DFT results

orthorhombic Fe-Co-Ni compound Fe4CoNi2 (Fmm2) ((001)-plane biaxial strain: +1%) was studied in HSE06, where its DOS near E_F (about ±0.2 eV) equals 0.329 states/eV per atom, its electron spin polarization in an energy window around E_F equals -35.28 % and its maximum spin magnetic moment on a single atom equals 3.057 μ_B.

Hf2CSe MAX phase ((0001)-plane biaxial strain: +0.8%) was studied in PET-MAD-S 1.6 (machine-learned potential), where its energy relative to the unstrained structure equals 1.996 meV/atom and its mean in-plane stress (negative in compression) equals 2.514 GPa.

Hf2V3Rh (R-3m) (+0.5% biaxial strain in the (0001) plane) was studied in r2SCAN, where its DOS near E_F (about ±0.2 eV) equals 0.531 states/eV per atom, its energy relative to the unstrained structure equals 0.607 meV/atom and its mean in-plane stress (negative in compression) equals 1.185 GPa.

tetragonal CdAgPS4 (I-4) was studied in SevenNet-0 (machine-learned potential), where its lowest Γ-point phonon frequency excluding acoustic modes (imaginary reported as negative) equals 32.04 cm-1.